First-principles data

At the LAK level, La on Hf's site in a stack of amorphous HfO2 between Ti3AlC(001) electrodes (9.3 Å from the electrode's outer plane at interface 1, in the amorphous HfO2, at a site bonded to 7 O, 7.2×10¹³ per cm²) (remark: one site in one model) shows a charge state at the electrode Fermi level of -1 e, an electron transfer to the electrode from the defect (QTAIM/Bader), number of electrons of -0.09 and a q$_B$(La), the net Bader charge of 2.15 e.

At the ωB97X-D3(BJ) level, gaseous CuCp(C2Me2)⁻ (doublet, anion of: (2-butyne)(cyclopentadienyl)copper) (remark: the ion is at best metastable) shows a net atomic charge of copper in the Hirshfeld scheme of 0.32 e, a cyclopentadienyl Hirshfeld charge q(Cp) of -0.71 e, a Hirshfeld charge on the 2-butyne ligand of -0.60 e, a Hirshfeld spin density on Cu of 0.07, a sum of Hirshfeld atomic spin populations over the Cp ligand of 0.02 and a Hirshfeld spin population on the 2-butyne ligand of 0.9.

According to rev-vdW-DF2, the reaction Ni(CH2CHCH2)(Cp)* → Ni(CH2CCH2)(Cp)* + H* on Ni-terminated δ-Ni2Si(100) (axes b < a < c) (remark: the barrier may be too low, as DFT didn't follow the whole path; DFT didn't follow the whole path) has a C–H distance in the transition state, breaking bond of 1.76 Å, a modulus of the imaginary harmonic frequency of the transition structure on a rigid slab of 729 cm-1, a net Bader charge of the adsorbate at the transition state of -0.72 e and a ZPVE correction to the forward barrier height of -0.21 eV.

According to r2SCAN on r2SCAN+rVV10 geometries, the adsorbed product of the step O-H* + O-Hf(C5H5)(NMe2)2* → (O)2Hf(C5H5)(NMe2)* + HNMe2 (earlier: HfCp(NMe2)3 binds at O-H and loses NMe2 as HNMe2) on hydroxyl-covered monoclinic ZrO$_2$(-111) with a bridging OH density of 4.5 × 10¹⁴ cm⁻² (θ = 0.75 nm⁻²) (remark: the product may have lower forms) has a vacuum-level shift upon adsorption (vs. the adsorbate-free surface) of -0.27 eV.